Compound & System & Functional & Remark & Dopant or impurity segregation energy, bulk Ir substitutional site as zero (negative if trapped) [eV] \\
\hline
O at the fcc Ir Σ5 (210)[001] symmetric tilt GB & substitutional at an Ir site 1.1 Å from the GB plane, one solute per 0.83 nm² & r2SCAN & this method missed its lab check; the solute relaxes over 1 Å off that site & -1.09 \\